{"formula": "SnCdNaKS4", "sg": "I-4", "xc": "DFT-PBEsol", "cell volume per atom [Å³ per atom]": 26.3}
{"formula": "Sn3Au2", "sg": "P63/mmc", "case": "(0001) surface, film 13.1 angstroms in thickness", "xc": "DFT-HSE06", "remark": "doubtful", "N(E) within ~0.2 eV of EF [states/eV per atom]": 0.474}